Calculated properties

Calculations on Ti3Pt4 (I4/mmm) (-1.6% uniaxial strain along [100]) with r2SCAN (remark: without LO-TO splitting) yield a highest Γ-point phonon frequency of 271 cm^-1. Calculations on RhPSe (P213) with HSE06 yield a calculated minimum vertical band gap of 2.187 eV. Calculations on CsZnSb (R3m) with PBEsol yield a lowest zone-centre optic mode frequency (negative when imaginary) of 39.34 cm^-1, an average lattice thermal conductivity at 300 K of 1.399 W/mK, an in-plane (⊥ c) lattice thermal conductivity at 300 K of 1.736 W/mK, a c-axis lattice thermal conductivity at 300 K of 0.724 W/mK and an average lattice thermal conductivity of the isotopically pure crystal at 300 K of 1.422 W/mK. Calculations on ordered Pd$_{2}$Si$_{0.75}$Ge$_{0.25}$ (I4mm) with PBEsol yield an electronic density of states near the Fermi level (within about 0.4 eV) of 0.190 states/eV per atom, a shear modulus (VRH average) of 55.34 GPa, an isotropic Young's modulus in the Voigt–Reuss–Hill (VRH) scheme of 151.0 GPa, an ω$_{max}$(Γ) of the simulation cell of 428.4 cm^-1, a ΔH$_{mix}$ relative to Pd$_{2}$Si (P4/nmm) and Pd$_{2}$Ge (P4/nmm) of 2.434 meV/atom and a Voigt-Reuss-Hill Poisson ratio ν$_{VRH}$ of 0.364. With TM, we obtain for ZrAl$_{2}$ (P6/mmm) an atomic volume of 17.7 Å³ per atom. Calculations on HfPtS$_{3}$Se (Cm) with optB88-vdW (remark: doubtful: the gap is so narrow that the bands may be inverted) yield a directional harmonic mean hole mass ⟨1/m$_{h}$*⟩⁻¹ of 0.487 m_0. Calculations on OsBiSb (Pmn2$_{1}$) with PBEsol yield a compression modulus of 128 GPa. With PBEsol, we obtain for ordered In$_{0.5}$Ga$_{0.5}$As$_{0.5}$Sb$_{0.5}$ (Pmm2) (-3% [100] uniaxial strain) a strain energy per atom of 5.526 meV/atom and an axial stress under uniaxial loading (tensile positive) of -2.130 GPa. Calculations on BaCaHgSb$_{2}$ (Cmc2$_{1}$) with SevenNet-0 (machine-learned potential) (remark: without LO-TO splitting) yield a highest Γ-point phonon frequency of 148 cm^-1. Calculations on TiRu2Al3 (P4/mmm) (on the lattice of TiCo2Al3) with HSE06 yield an electronic density of states near the Fermi level (within about 0.2 eV) of 0.458 states/eV per atom. With PBEsol, we obtain for Ca$_{3}$IrAl$_{3}$Si$_{2}$ (P$\bar{6}$2m) a calculated E$_{g}$ of 0.00 eV. Calculations on ordered Ta$_{0.5}$Nb$_{0.5}$As$_{0.5}$P$_{0.5}$ (Pc) with PET-OMAD-S (machine-learned potential) yield an E$_{f}$ of -0.85 eV/atom.